AuScS2 (R-3m)
functional: r²SCAN+rVV10
enthalpy of formation: -1.37 eV per atom

cubic ordered In₀.₇₅Al₀.₂₅P (P4̄3m)
functional: G0W0@r²SCAN (with r²SCAN's spin-orbit coupling added)
calculated G0W0+SOC direct band gap: 2.15 eV
calculated energy of the minimum direct gap above E_g in G₀W₀ with SO coupling: 0.00 eV

orthorhombic YSi₂ (Cmmm)
functional: r2SCAN
bulk modulus B_0: 87 GPa

monoclinic Li₂PdO₃ (001) (C2/m)
functional: r2SCAN
remark: may be polar
E_surf: 2.39 J m-2

orthorhombic SrY₂O₄ (Pnma)
functional: r2SCAN
Debye velocity v_D: 3.96 km/s
max. P-wave velocity V_P over all directions: 7.24 km/s
minimum acoustic velocity v_min over all propagation directions: 3.34 km/s
acoustic impedance Z (polycrystal): 33.7 MRayl
minimum lattice thermal conductivity at 300 K (Cahill model): 1.07 W/mK

monoclinic RbNbS₅ (001) (P2₁/c)
functional: r2SCAN
E_surf: 0.13 J m-2

orthorhombic AgPb₄ (Ccce)
functional: r2SCAN
calculated density: 10.68 g/cm3
energy above the convex hull of competing phases: 52 meV per atom
crystal binding energy relative to isolated atoms: 2.78 eV per atom
density of states at the Fermi level: 0.49 per eV per atom

trigonal Bi₂Te (P3̄m1)
functional: r²SCAN+rVV10
enthalpy of formation: -0.15 eV per atom

wolframite-type GaTaO₄, temperature: 300, mass of: Ga, mass: 54.9
functional: Boltzmann equation in r²SCAN, with Ga's mass set to 54.9
average lattice thermal conductivity at 300 K (BTE, r2SCAN) with the atomic mass of one element changed: 9.48 W/mK
largest eigenvalue of κ_lat (r2SCAN, phonon BTE, T = 300 K, one element's mass altered): 11.62 W/mK
lowest directional κ_L at 300 K (r2SCAN, phonon BTE, mass of one element altered): 6.83 W/mK
κ_lat anisotropy ratio (max/min) at 300 K from the r2SCAN phonon BTE with mass substitution on a single element: 1.70
r2SCAN BTE isotope-pure κ_ph at T = 300 K, averaged over directions, with one element assigned a different mass: 9.50 W/mK
mean phonon Γ/ω at 300 K (r2SCAN BTE, atomic mass of one species altered): 1.76 %

monoclinic LiCaMgSiN₃ (C2/m)
functional: r2SCAN
r2SCAN-BTE κ_l ∥ a at 300 K: 6.08 W/mK
BTE-calculated b-direction phonon thermal conductivity κ_ph at 300 K in r2SCAN: 4.56 W/mK
lattice thermal conductivity along [001] at 300 K obtained by solving the BTE with r2SCAN force constants: 5.80 W/mK
phonon MFP at 50% of cumulative κ_L at 300 K from the Boltzmann transport equation with r2SCAN: 13.2 nm
isotropic average of the lattice thermal conductivity tensor at 300 K without isotopic disorder (phonon Boltzmann equation, r2SCAN meta-GGA): 5.56 W/mK
four-phonon contribution to the total scattering rate of heat-carrying phonons at 300 K (BTE, r2SCAN): 12.0 %

scheelite-type NaTcO4 (I41/a)
functional: r2SCAN
lattice thermal conductivity along the most conductive direction at 300 K (BTE, r2SCAN): 0.92 W/mK

Nb3Rh7 (C2/m)
functional: r2SCAN
enthalpy of formation: -0.54 eV per atom

tetragonal LiTlS (P4/nmm)
functional: HSE06
calculated energy band gap: 1.51 eV

tetragonal Ag₂CuAsTe₄ (I4̄)
functional: r²SCAN+rVV10
net spin moment: 0.00 μB per atom

cubic ordered SrSe₀.₂₅S₀.₇₅ (Pm3̄m)
functional: HSE06
calculated energy band gap: 3.36 eV

orthorhombic WAlSi (Fdd2)
functional: r2SCAN
bulk modulus B_0: 205 GPa

hexagonal BaBe₃O₄ (P6̄2c)
functional: HSE06
calculated energy band gap: 5.91 eV

rhombohedral MgIn₅S₈ (R3̄m)
functional: r2SCAN
enthalpy of formation: -0.86 eV per atom

Ba2HfS4 (I4/mmm)
functional: r2SCAN
V/N: 27.6 Å³/atom

cubic CdIn₇ (Fm3̄m)
functional: r²SCAN, harmonic
maximum phonon frequency (r2SCAN): 119 1/cm
lowest r2SCAN phonon frequency at zone-boundary points q = G/2 (negative if imaginary): 21 1/cm
upper edge divided by lower edge of the lowest-frequency gap in the r2SCAN phonon spectrum (set to 1 without a gap): 1
harmonic vibrational heat capacity per unit volume at 298 K calculated with r2SCAN: 1.593 MJ/(m³·K)

monoclinic LaCrPO₆ (Cc)
functional: Boltzmann equation in r²SCAN+U
proportion of κ_lat due to intermode phonon tunnelling at 300 K (Boltzmann transport, r²SCAN+U): 13.82 %
mean fractional phonon linewidth ⟨Γ/ω⟩ at T = 300 K from r²SCAN+U: 2.7 %

orthorhombic CaZn₂O₃ (010) (Cmc2₁)
functional: r2SCAN
E_vac − E_VBM: 5.28 eV

hexagonal Mg(SH)I (P6₃mc)
functional: r²SCAN+rVV10
bulk modulus B_0: 24 GPa

orthorhombic Ca₂BiO₂(AsO₄) (Cmc2₁)
functional: HSE06
net spin moment: 0.00 μB per atom